DD-PBE0 on HSE06 geometries run on diamond cubic Si (Fd-3m), Co on Si's site, charge -2, spin 3/2, about Td symmetry, nucleus: Si with 4 Si at 2.35 to 2.36 Å, 3.84 Å from the atom with the most spin, mean of 12 alike (remark: sensitive to the k-mesh) finished: Voronoi spin population of the atom = 0.025 electrons